* W2GaP (space group P4mm): LDA volume 14.2 Å3/atom
* Al3BNP3 (space group Cm), at 4 GPa: HSE06 maximum first-shell bond length around boron 1.598 Å, relative volume change -3.293 %
* V$_{3}$Pd$_{4}$ (space group P6/mmm): vdW-DF-cx density of states N(E) averaged over approximately E$_{F}$ ± 0.2 eV 0.857 states/eV per atom
* Rb$_{2}$CrBr$_{4}$ (space group I4/mmm): MACE-MPA-0 (machine-learned potential) volume 35.3 Å3/atom